DFT results

S occupying Al sites at a symmetric tilt boundary in CsCl-type NiAl (Σ = 5, boundary plane (210), tilt axis [001]), solute coverage 2.73 atoms/nm²; DFT (r2SCAN); d_min(S-Ni): 2.21 angstrom; Bader-analysis charge state of the sulfur solute (negative = electrons gained): -0.81 e; GB expansion along the plane normal, referenced to the clean GB: -0.03 angstrom